According to HISS, a near-interface Si_C defect in SiO2/4H-SiC(1-100) (on the 4H-SiC side, 1.9 Å from interface 1, site with 4 Si nearest neighbors) (remark: one site in one model; the same calculation in HSE06 missed its lab check) has an effective Hubbard correlation energy U of the defect at charge +1 of 0.83 eV.